Calculated properties

Formula & Symmetry & measured & Functional & Remark & Formation energy from the elements [eV/atom] \\
\hline
SrNiSi2 & No. 160 & - & PET-OMat-S (machine-learned potential) & - & -0.48 \\
NiRu3Co4Si3Ge & No. 6 & - & PET-OMat-S (machine-learned potential) & - & -0.33 \\
PuBr3 & No. 63 & formation enthalpy = -187.8 kcal/mol, or -2.036 eV/atom (298 K) & SevenNet-0 (machine-learned potential) & doubtful: it includes the strain energy of another functional's geometry & -1.75 \\
V2CrRh5 & Amm2 & - & DFT-PBEsol & not the ground state & -0.31 \\
KLuO2 & No. 194 & - & MACE-MPA-0 (machine-learned potential) & - & -2.97 \\
BaCaZnBi2 & No. 36 & - & DFT-HSE06 & - & -0.86 \\
YScPd & No. 62 & - & DFT-r2SCAN & - & -0.68 \\
CdSnHg2Se4 & No. 31 & - & DFT-r2SCAN & - & -0.33 \\
Ba3In2As2P2 & No. 8 & - & SG4 & doubtful: it includes the strain energy of another functional's geometry & -0.77 \\
ZrTiCuAu3 & No. 44 & - & PET-OMat-S (machine-learned potential) & - & -0.44 \\
ordered Hf0.5Zr0.5Pd2In & No. 187 & - & DFT-r2SCAN & - & -0.68 \\
Ca2GeO4 & No. 70 & - & DFT (LDA) & - & -2.86 \\
Sc4GaGeC2 & P-6m2 & - & MACE-MPA-0 (machine-learned potential) & - & -0.62 \\
Co2Pt3Cu7 & No. 65 & - & MACE-MPA-0 (machine-learned potential) & - & -0.03 \\
CsFeGaF6 & P312 & - & r2SCAN+rVV10 & doubtful: it includes the strain energy of another functional's geometry & -2.81 \\
Ni2AlP & No. 14 & - & DFT (LDA) & doubtful: it includes the strain energy of another functional's geometry & -0.61 \\